Simulation summary

La2Rh4AgSb3 [P-4m2], neutral La vacancy, 30-atom cell / HSE / density of states within about 0.4 eV of the Fermi energy: 0.462 states/eV per atom
AmOCl [P4/nmm], Br dopant on a Cl site, sublattice concentration 1/8 / GGA-PBEsol / total spin magnetic moment of the cell: 48 μ_B / highest spin moment of any atom: 5.342 μ_B